First-principles data

Task: estimate the GLLB-SC result for Pb3Be3S2Se4 in Cm, No. 8 (+0.75% uniaxial strain parallel to [010]) (remark: doubtful).
Answer: electron effective mass 1.12 electron masses

Q: What does B1WC give for antimony oxybromide in P4/nmm, No. 129?
A: The theoretical band gap is 2.45 eV.

Q: What does r²SCAN give for Rb2PdH6 in Fm-3m, No. 225 (-1% biaxial strain parallel to (001)) (remark: doubtful)?
A: The electron effective mass is 0.69 electron masses.

Q: What does r²SCAN give for Hf3AlC in Cmcm, No. 63?
A: The volume is 17.3 Å³ per atom.

Task: estimate the MACE-MPA-0 (machine-learned potential) result for In3Al2P3Sb2 in Imm2, No. 44 (-1% uniaxial strain parallel to [100]).
Answer: energy relative to the unstrained cell 0.624 meV/atom and uniaxial stress, positive in tension -0.728 GPa

Task: estimate the PBE0@PBE result for RbKBrI in P4/mmm, No. 123.
Answer: theoretical smallest direct gap 5.885 eV

Task: estimate the GGA-PBEsol result for Mg6TiS8 in Fm-3m, No. 225.
Answer: volume 18.2 Å³ per atom

Q: What does r²SCAN give for Zr3AlN in Cmcm, No. 63 (+1.6% biaxial strain parallel to (010))?
A: The density of states within about 0.2 eV of the Fermi level is 0.514 states/eV per atom, the energy relative to the unstrained cell is 7.818 meV/atom and the mean in-plane stress, positive in tension is 4.470 GPa.

Q: What does GLLB-SC give for ScAlN2 in Pca21, No. 29?
A: The electron effective mass is 0.79 electron masses.

Task: estimate the SCAN result for ZrNi2Sn in P63/mmc, No. 194 (remark: doubtful: it includes the strain energy of another functional's geometry).
Answer: formation energy -0.60 eV per atom

Q: What does N12 give for HfSc5Ru8In2 in P2/m (remark: doubtful: the cell isn't fully relaxed)?
A: The volume is 16.1 Å³ per atom.

Task: estimate the r2SCAN+rVV10 result for CuSnF6 in P-31c.
Answer: magnetic moment 0.12 μB per atom

Task: estimate the PET-OMat-S (machine-learned potential) result for Ti3Co5Al2 in P4/mmm (+2.4% biaxial strain in the (001) plane).
Answer: energy relative to the unstrained cell 11.02 meV/atom and mean in-plane stress, positive in tension 5.721 GPa

Task: estimate the PET-OMAD-S (machine-learned potential) result for ZrPt2In in P42/mmc, No. 131.
Answer: bulk modulus 141 GPa

Q: What does AM05 give for Cd4SSe2Te in I-42m, No. 121 (remark: without LO-TO splitting)?
A: The highest zone-center phonon is 277 cm⁻¹.

Q: What does HSE06 give for URhGa5 in P4/mmm (+2.4% uniaxial strain along [100])?
A: The volume is 18.0 Å³ per atom.